| formula | symmetry | system | functional | volume per atom [Å^3/atom] |
|---|---|---|---|---|
| ReSnSTe3 | P3m1 | at a pressure of 2 GPa | r2SCAN+D3(BJ) | 25 |